First-principles data

Within r2SCAN, ordered Sr0.5Ca0.5S in R-3m is found to have a V/N of 25.3 Å³ per atom.